amorphous CaMgSi2O6, reaction Mg-O + NH3 → Mg-NH2 + H-O of one molecule with one Mg-O bond, at one 2.01 Å bond picked for a low transition state, with the attacked Mg bonded to 4 O, and the leaving O to 1 Si, 2 Mg and 1 Ca at angles of 87°, 113° and 126° to the bond, in the product; r2SCAN+rVV10 (remark: a learned potential made the glass; other bonds change too); distance from the attacked Mg to the leaving O: 2.60 Å; distance from the attacked Mg to the molecule's N: 2.03 Å; distance from the molecule's N to the transferred H: 3.19 Å; distance from the leaving O to the transferred H: 1.01 Å